[MACE-MPA-0 (machine-learned potential)] platinum nickel silicide (Pt₃NiSi₄) (P2₁/m), (010) facet, 8.8 Å thin film: surface formation energy = 1.53 J m⁻²
[PBE] tantalum niobium nitride (Ta₂NbN₃) (P-62m), (10-10) facet, 4.4 Å thin film: surface formation energy = 3.16 J m⁻²